Simulation summary

The complex formed by phosphorus substituting for carbon and vanadium substituting for silicon in 4H-SiC (4H polytype, charge +1, spin 1/2, on the quasi-cubic site of C and the quasi-cubic site of Si, about Cs symmetry, nucleus: V with 4 C at 1.89 to 2.40 Å, 1 P at 2.31 Å and 1 Si at 2.63 Å, part of the defect and with the most spin) was studied in DD-PBE0 on HSE06 geometries (remark: transition-metal guests' couplings missed their lab check; the orbital term is left out, and may be large), where its A_iso(⁵¹V) equals -84.8 MHz and its vanadium-51 axial hyperfine parameter b (with A∥ = a + 2b) equals -84.0 MHz.